{"formula": "Ca-Cd-Ag compound Ca2CdAg", "sg": "P4/mmm", "xc": "RPA@r2SCAN", "mixing energy relative to CaAg and CaCd in the Pm-3m structure [meV per atom]": 19.63}